Calculated properties

HSE06 hybrid DFT run on N dangling bond plus added H (two Si back-bonds) near the Si3N4/GaN polar-face interfaces, interface 2 between GaN (N face, (000-1)) and amorphous Si3N4, 4.6 Å into the Si3N4 (remark: one site in one model; the defect moves or rebonds away from this site; a lower structure may be missing; a form with H as a separate proton is probably lower; not checked against measurements) finished: binding energy of H referenced to interstitial H (1.8 Å into the amorphous Si3N4), Fermi energy at the VBM of GaN, positive = bound = -1.88 eV